Computed values

amorphous SiO₂ with 4.1 OH/nm², reaction O-H* + Hf(NEtMe)4 → O-Hf(NEtMe)3* + HNEtMe (Hf(NEtMe)4 = tetrakis(ethylmethylamido)hafnium) at a full inhibitor layer of butylphosphonic acid (bound by BuPO3H2 + OH* → PC4H10O3* + H2O; 3.4 per nm²), less one molecule per cell,, A = 1.45 nm² per cell by HSE06-D3(BJ)//r²SCAN+rVV10 (remark: not checked against measurements; an unconfirmed saddle; one patch of a glass that a learned potential made; the slab has a lower form) -> ETS relative to the separated reactants -0.75 eV, transition-state energy relative to the adsorbed state 0.84 eV